Computed values

At the r2SCAN-D4//PBE0-D3(BJ) level, the gas-phase reaction GeCl3(OtBu) → GeCl2(OtBu) + Cl shows a bond dissociation enthalpy at 298 K of 366.3 kJ/mol. At the ωB97M-V//PBE0-D3(BJ) level, the gas-phase reaction WO2F2 → WO2F + F shows a bond dissociation enthalpy at 298 K of 577.0 kJ/mol, a Gibbs energy of reaction at 298 K and 1 bar of 531 kJ/mol, a Gibbs energy of reaction at 500 K and 1 bar of 500 kJ/mol and a Gibbs energy of reaction at 700 K and 1 bar of 469 kJ/mol. At the ωB97M-V//PBE0-D3(BJ) level, the gas-phase reaction AuCl(SMe2) → AuCl + Me2S (remark: this method missed its lab check) shows a bond dissociation enthalpy at 298 K of 201.7 kJ/mol, a Gibbs energy of reaction at 298 K and 1 bar of 157 kJ/mol, a Gibbs energy of reaction at 500 K and 1 bar of 126 kJ/mol and a Gibbs energy of reaction at 700 K and 1 bar of 95 kJ/mol. At the r2SCAN-D4//PBE0-D3(BJ) level, the gas-phase reaction Cr(CO)5(PH3) → Cr(CO)5 + PH3 (remark: this method missed its lab check) shows a bond dissociation enthalpy at 298 K of 149.9 kJ/mol.